DFT results

In2O5Sr2 (I-42m); PBEsol; elastic constant C13: 104.1 GPa; elastic constant C33: 149.5 GPa; elastic constant C44: 47.18 GPa; Poisson's ratio (Hill average): 0.359; longitudinal speed of sound in a polycrystal: 5.195 km/s; transverse speed of sound in a polycrystal: 2.438 km/s
SnHf2S2Se4 (C2); rVV10; lowest optical phonon at the zone centre (negative if imaginary): 35.73 cm⁻¹